Simulation summary

At the transition-state theory on HSE06-D3(BJ)//r2SCAN+rVV10 level, the reaction [CHO2]* + HfCl4 → Cl* + [CHO2]HfCl3* at a full inhibitor layer of HCOOH (bound by HCOOH + OH* → CHO2* + H2O; 6.7 per nm²) on a-HfO$_2$ slab with 6.7 surface OH per nm² (1.19 nm² surface unit cell, gas-phase pressure of 10 Pa) (remark: not checked against measurements; from a constrained structure, not a true saddle; no saddle was found; one patch of a glass that a learned potential made; with estimated vibrations) shows a log10 of the forward rate per site in s⁻¹, ignoring the reverse reaction (250 °C) of 4.0.